Calculated properties

1. Ga₃NaN₃H (#156): hybrid DFT (HSE06) calculated least direct gap 1.96 eV, density 4.88 g/cm³, energy above competing phases 39 meV/atom
2. CeBaAsP (#216): hybrid DFT (HSE06) calculated least direct gap 0.95 eV
3. SnZnAg₂O₄ (#10): hybrid DFT (HSE06) calculated least direct gap 1.72 eV, calculated band gap with spin-orbit coupling 1.57 eV, density 7.09 g/cm³, energy above competing phases 1 meV/atom
4. Y5Bi2O6F9 (Cm): hybrid DFT (HSE06) calculated least direct gap 5.27 eV
5. Cs₄Si₄Te₃Se₇ (#9): hybrid DFT (HSE06) calculated least direct gap 2.94 eV
6. BaTiWO6 (Pmc21): hybrid DFT (HSE06) calculated least direct gap 3.48 eV, calculated band gap with spin-orbit coupling 3.11 eV
7. MgCdZnAs2 (P21/m): hybrid DFT (HSE06) calculated least direct gap 0.98 eV
8. HgCu₂O₄ (#141): r2SCAN+U calculated least direct gap 1.31 eV
9. Ba₄LiGe₂ON₅ (#2): hybrid DFT (HSE06) calculated least direct gap 2.94 eV
10. BeCl₂ (#217): PBE0 calculated least direct gap 8.77 eV, density 1.67 g/cm³, energy above competing phases 23 meV/atom; vs experimental value: BeCl2 (α' (metastable, orthorhombic body-centred, SiS2 type), Ibam): density 1.899 g/cm³
11. Ti₂Sc₂O₇ (#12): hybrid DFT (HSE06) calculated least direct gap 5.67 eV, density 3.45 g/cm³, energy above competing phases 0 meV/atom
12. Ga₂Se₅ (#5): hybrid DFT (HSE06) calculated least direct gap 2.38 eV, density 4.24 g/cm³, energy above competing phases 22 meV/atom
13. SiBS₃ (#36): HSE06+D3 calculated least direct gap 2.54 eV, density 2.91 g/cm³, energy above competing phases 41 meV/atom
14. monazite-type CaSO₄ (#14): hybrid DFT (HSE06) calculated least direct gap 8.48 eV
15. Rb4KTlCd2Ga2Se8 (P21): DFT (r2SCAN) calculated least direct gap 2.65 eV
16. LiSi₆C₆ (#156): hybrid DFT (HSE06) calculated least direct gap 1.67 eV
17. SnBaTeO₆ (#149): hybrid DFT (HSE06) calculated least direct gap 4.68 eV
18. MgGeB₂O₆ (#148): hybrid DFT (HSE06) calculated least direct gap 6.81 eV, calculated band gap with spin-orbit coupling 6.65 eV, density 4.10 g/cm³, energy above competing phases 19 meV/atom
19. Sn₁₉Al₄K₄ (#217): r2SCAN+rVV10 calculated least direct gap 0.64 eV
20. Pd6ZrO8 (Fm-3m): hybrid DFT (HSE06) calculated least direct gap 2.90 eV
21. VAg₃Se₄ (#215): hybrid DFT (HSE06) calculated least direct gap 1.80 eV
22. Sc₃LaTe₆ (#12): hybrid DFT (HSE06) calculated least direct gap 1.90 eV, density 5.13 g/cm³, energy above competing phases 3 meV/atom
23. AgRhSe2 (R3m): r2SCAN+rVV10 calculated least direct gap 0.68 eV
24. Mg₃SiB₂O₁₂C₂ (#148): hybrid DFT (HSE06) calculated least direct gap 7.25 eV